DFT results

[HSE06 on r2SCAN geometries] SiC in F-43m, γ-line for a rigid shift of 1/6[11-2] on the (111) plane, glide set, n-type, free carriers 2×10²⁰ /cm³ (remark: not checked against measurements): unstable stacking fault energy γ_usf with relaxation only normal to the slip plane = 3138 mJ/m², generalized stacking fault energy (GSFE) at the end of the slip path, relaxed only normal to the fault plane = 17.2 mJ/m²
[PBEsol on r2SCAN geometries] V in Im-3m, γ-line for a rigid shift of 1/2[1-11] on the (110) plane (remark: not checked against measurements): unstable stacking fault energy γ_usf with relaxation only normal to the slip plane = 746 mJ/m²
[HSE06 on r2SCAN geometries] AlN in P63mc, γ-line for a rigid shift of 1/3[-12-10] on the (10-10) plane, interplanar spacing at the slip plane 1.82 Å, 3% tensile strain normal to the slip plane, work against the constant normal stress included (remark: not checked against measurements): unstable stacking fault energy γ_usf with relaxation only normal to the slip plane = 2540 mJ/m²
[PBEsol on r2SCAN geometries] AuAl2 in Fm-3m, slip by 1/2[1-10] on (110), between atomic planes 2.13 Å apart (remark: not checked against measurements): unstable stacking fault energy γ_usf with relaxation only normal to the slip plane = 1358 mJ/m²